Calculated properties

| crystal | case | method | remark | top optical phonon [cm-1] |
|---|---|---|---|---|
| S1 Se1 V1 | nanosheet, -1% in-plane biaxial strain | DFT (PBE) | without LO-TO splitting | 412 |